DFT results

HfZn in Pm-3m, #221; optB88-vdW; volume 17.6 Å³/atom
Ca2ZrSnO6 in Fm-3m, #225; PBEsol; volume 13.4 Å³/atom
YSc2Al3N6 in Cm; PBEsol; mean distance between the yttrium site and the 4 closest atoms 2.192 Å
PdPt3 in Pm-3m, #221; EAM (force field); incompressibility 284 GPa